{"compound": "AgHg3SbO6", "space_group": "R-3c, No. 167", "method": "DFT-r2SCAN", "G_Hill [GPa]": 25.23, "Hill Young's modulus E_H [GPa]": 65.86, "C11 [GPa]": 88.03, "C12 [GPa]": 38.27, "C13 [GPa]": 35.33, "C33 [GPa]": 115.8}
{"compound": "TaNbCu3Al3", "space_group": "P4mm", "system": "neutral Al-on-Nb antisite, 32-atom cell, from the pure elements", "method": "MACE-MPA-0 (machine-learned potential)", "E_form [eV]": -0.66}
{"compound": "In4GaP3As2", "space_group": "Imm2", "system": "(100) surface, 8.3 Å film", "method": "DFT-PBEsol", "ionization energy [eV]": 5.13}
{"compound": "Nb2C", "space_group": "P-3m1, No. 164", "system": "Sb on the Nb site, 1-in-18 replacement", "method": "DFT-HSE06", "energy of substitution [eV]": 3.21}
{"compound": "AuBi2F12", "space_group": "P-1, No. 2", "method": "SCAN+rVV10", "remark": "doubtful: it includes the strain energy of another functional's geometry", "E_f [eV per atom]": -1.75}
{"compound": "Ti4Pt5Zn", "space_group": "P4/mmm, No. 123", "method": "SevenNet-l3i5 (machine-learned potential)", "wavenumber of the lowest-lying optical phonon at the Brillouin zone centre (negative if imaginary) [cm-1]": 32.65}
{"compound": "MnFe4", "space_group": "P-1, No. 2", "method": "DFT-PBEsol", "electronic density of states near the Fermi level (within about 0.4 eV) [states/eV per atom]": 1.105, "spin polarization around the Fermi energy [%]": 38.58, "maximum atom-resolved spin moment [Bohr magnetons]": 2.137}
{"compound": "Ca4AuGa3", "space_group": "Pmm2, No. 25", "method": "optB88-vdW", "electronic density of states near the Fermi level (within about 0.4 eV) [states/eV per atom]": 0.672}
{"compound": "Mg2CdS2Se", "space_group": "Cmc21, No. 36", "method": "mBJ", "theoretical maximum bandgap in the neighbourhood of the Fermi energy [eV]": 3.735, "theoretical E_LUMO − E_HOMO [eV]": 3.735}
{"compound": "Zr5Te4", "space_group": "I4/m, No. 87", "system": "Y on the Zr site (12-fold site), 1-in-15 replacement", "method": "r²SCAN+rVV10", "electronic density of states near the Fermi level (within about 0.4 eV) [states/eV per atom]": 0.680}
{"compound": "La2Pd4P3", "space_group": "I-4m2", "method": "r²SCAN+SOC", "remark": "doubtful: it includes the strain energy of another functional's geometry", "E_f [eV per atom]": -1.19}
{"compound": "CaIn6Sn", "space_group": "P4/mmm, No. 123", "system": "neutral Ca vacancy, 32-site supercell, all Δμ = 0 relative to the elemental phases", "method": "PET-OMat-S (machine-learned potential)", "E_form [eV]": 1.67}
{"compound": "chalcopyrite CdSnAs2", "space_group": "I-42d", "system": "Al substituting for Cd, 1 in 8", "method": "DFT-r2SCAN", "remark": "doubtful: the k-mesh, or the interpolation on it, may be too coarse", "lattice constant a [Å]": 6.167, "unit cell dimension c [Å]": 11.88, "relative change in mean atomic volume [%]": -0.815}
{"compound": "HfTiMoNi", "space_group": "F-43m, No. 216", "method": "HISS", "electronic density of states near the Fermi level (within about 0.2 eV) [states/eV per atom]": 0.354, "⟨v_F⟩ [10⁵ m/s]": 4.184}
{"compound": "Mo4Cr3", "space_group": "P6/mmm, No. 191", "system": "neutral Mo vacancy (15-fold site), periodic cell with 28 atoms", "method": "DFT-PBEsol", "electronic density of states near the Fermi level (within about 0.4 eV) [states/eV per atom]": 0.962}
{"compound": "InGa4AsSb4", "space_group": "Imm2", "system": "(100) surface, 6.5 Å film", "method": "DFT-HSE06", "theoretical minimum direct band gap [eV]": 0.799}